Hf2ON2 in C2
functional: r2SCAN shifted to the HSE06 gap
threshold energy for direct absorption of 1 per micrometer: 3.59 eV
computed absorption onset energy minus bandgap: 0.04 eV
threshold energy for direct absorption of 10 per micrometer: 3.89 eV
α at 589 nm (direct transitions only): 0.00 per μm
ideal solar conversion efficiency of a 0.5 micron thick PV cell without phonon-assisted absorption: 0.9 %

rhombohedral cadmium manganese bromide (CdMn3Br8) in R-3m
functional: r2SCAN+U+rVV10 shifted to the HSE06 gap
threshold energy for direct absorption of 1 per micrometer: 4.61 eV
computed absorption onset energy minus bandgap: 0.83 eV
threshold energy for direct absorption of 10 per micrometer: 5.34 eV
α at 589 nm (direct transitions only): 0.00 per μm
ideal solar conversion efficiency of a 0.5 micron thick PV cell without phonon-assisted absorption: 0.0 %

monoclinic cesium zinc bromide (CsZnBr3) in C2/m
functional: r2SCAN+rVV10 shifted to the HSE06 gap
threshold energy for direct absorption of 1 per micrometer: 5.07 eV
computed absorption onset energy minus bandgap: 0.09 eV
threshold energy for direct absorption of 10 per micrometer: 5.76 eV
α at 589 nm (direct transitions only): 0.00 per μm
ideal solar conversion efficiency of a 0.5 micron thick PV cell without phonon-assisted absorption: 0.0 %

K2PtO2 in Cmc21
functional: r2SCAN shifted to the HSE06 gap
threshold energy for direct absorption of 1 per micrometer: 3.77 eV
computed absorption onset energy minus bandgap: 0.25 eV
threshold energy for direct absorption of 10 per micrometer: 4.61 eV
α at 589 nm (direct transitions only): 0.00 per μm
ideal solar conversion efficiency of a 0.5 micron thick PV cell without phonon-assisted absorption: 0.4 %

trigonal rubidium lutetium scandium sulfide (Rb2LuScS4) in P-3m1
functional: r2SCAN+rVV10 shifted to the HSE06 gap
threshold energy for direct absorption of 1 per micrometer: 3.80 eV
computed absorption onset energy minus bandgap: 0.83 eV
threshold energy for direct absorption of 10 per micrometer: 3.91 eV
α at 589 nm (direct transitions only): 0.00 per μm
ideal solar conversion efficiency of a 0.5 micron thick PV cell without phonon-assisted absorption: 0.2 %

KFeP2O7 in P21/c
functional: r2SCAN+U shifted to the HSE06 gap
threshold energy for direct absorption of 1 per micrometer: 4.11 eV
computed absorption onset energy minus bandgap: 0.07 eV
threshold energy for direct absorption of 10 per micrometer: 4.29 eV
α at 589 nm (direct transitions only): 0.00 per μm
ideal solar conversion efficiency of a 0.5 micron thick PV cell without phonon-assisted absorption: 0.0 %

monoclinic C13H13NO3S in P21
functional: r2SCAN+rVV10 shifted to the HSE06 gap
threshold energy for direct absorption of 1 per micrometer: 4.62 eV
computed absorption onset energy minus bandgap: 0.02 eV
threshold energy for direct absorption of 10 per micrometer: 4.74 eV
α at 589 nm (direct transitions only): 0.00 per μm
ideal solar conversion efficiency of a 0.5 micron thick PV cell without phonon-assisted absorption: 0.0 %

KGdTa2O7 in P4/mmm
functional: r2SCAN shifted to the HSE06 gap
threshold energy for direct absorption of 1 per micrometer: 4.48 eV
computed absorption onset energy minus bandgap: 0.85 eV
threshold energy for direct absorption of 10 per micrometer: 5.70 eV
α at 589 nm (direct transitions only): 0.00 per μm
ideal solar conversion efficiency of a 0.5 micron thick PV cell without phonon-assisted absorption: 0.1 %

monoclinic strontium gadolinium fluoride (SrGd2F8) in C2/m
functional: r2SCAN shifted to the HSE06 gap
threshold energy for direct absorption of 1 per micrometer: 9.38 eV
computed absorption onset energy minus bandgap: 0.18 eV
threshold energy for direct absorption of 10 per micrometer: 9.78 eV
α at 589 nm (direct transitions only): 0.00 per μm
ideal solar conversion efficiency of a 0.5 micron thick PV cell without phonon-assisted absorption: 0.0 %

orthorhombic indium protactinium tantalum oxide (In2PaTaO8) in Cmmm
functional: r2SCAN shifted to the HSE06 gap
threshold energy for direct absorption of 1 per micrometer: 4.71 eV
computed absorption onset energy minus bandgap: 0.13 eV
threshold energy for direct absorption of 10 per micrometer: 5.26 eV
α at 589 nm (direct transitions only): 0.00 per μm
ideal solar conversion efficiency of a 0.5 micron thick PV cell without phonon-assisted absorption: 0.0 %

rhombohedral KSeH in R3m
functional: r2SCAN+rVV10 shifted to the HSE06 gap
threshold energy for direct absorption of 1 per micrometer: 3.81 eV
computed absorption onset energy minus bandgap: 0.02 eV
threshold energy for direct absorption of 10 per micrometer: 4.83 eV
α at 589 nm (direct transitions only): 0.00 per μm
ideal solar conversion efficiency of a 0.5 micron thick PV cell without phonon-assisted absorption: 0.2 %

monoclinic ErSmNCl3 in C2/m
functional: r2SCAN+rVV10 shifted to the HSE06 gap
remark: 4f levels left out
threshold energy for direct absorption of 1 per micrometer: 4.00 eV
computed absorption onset energy minus bandgap: 0.90 eV
threshold energy for direct absorption of 10 per micrometer: 4.67 eV
α at 589 nm (direct transitions only): 0.00 per μm
ideal solar conversion efficiency of a 0.5 micron thick PV cell without phonon-assisted absorption: 0.0 %